Q: What does RPBE on r²SCAN geometries give for Bi_Ta in a-Cu50Ta50 (site-averaged) (remark: the same calculation in r2SCAN missed its lab check; a learned potential made the glass; some hops end in hardly any well; only 2 sites gave a value; sites were chosen for an easy hop of the host's atom)?
A: The difference in vacancy-mediated diffusion activation energy from Ta self-diffusion, taken as barrier difference less vacancy binding energy is -0.86 eV.

Q: What does RPBE on r²SCAN geometries give for Si_Ta in a-TaB2 (site-averaged) (remark: not checked against measurements; a learned potential made the glass; only 2 sites gave a value; sites were chosen for an easy hop of the host's atom)?
A: The difference in vacancy-mediated diffusion activation energy from Ta self-diffusion, taken as barrier difference less vacancy binding energy is -1.79 eV.

Q: What does RPBE on r²SCAN geometries give for In_Ta in a-Cu50Ta50 (site-averaged) (remark: the same calculation in r2SCAN missed its lab check; a learned potential made the glass; only 2 sites gave a value; sites were chosen for an easy hop of the host's atom)?
A: The difference in vacancy-mediated diffusion activation energy from Ta self-diffusion, taken as barrier difference less vacancy binding energy is -0.70 eV.

Q: What does PBEsol on r²SCAN geometries give for Pt_Ta in a-TaC (site-averaged) (remark: not checked against measurements; a learned potential made the glass; other atoms move most in some hops; some hops don't start from their lowest state; only 2 sites gave a value; sites were chosen for an easy hop of the host's atom)?
A: The difference in vacancy-mediated diffusion activation energy from Ta self-diffusion, taken as barrier difference less vacancy binding energy is -1.13 eV.